compound & system & functional & effective coordination number of Ta & average length of bonds to Ta [Å] & effective coordination number of Hf & average length of bonds to Hf [Å] & effective coordination number of Zr & average length of bonds to Zr [Å] \\
\hline
Hf$_{0.5}$Zr$_{0.5}$O$_{2}$:Ta,N (antipolar Pbca, Ta = 12.5% of cations, N = 6.25% of anions) & zero stress, one Hf$_{14}$Zr$_{14}$Ta$_{4}$O$_{60}$N$_{4}$ special quasirandom structure (SQS) & r²SCAN+rVV10 & 6.8 & 2.076 & 6.8 & 2.135 & 6.8 & 2.150 \\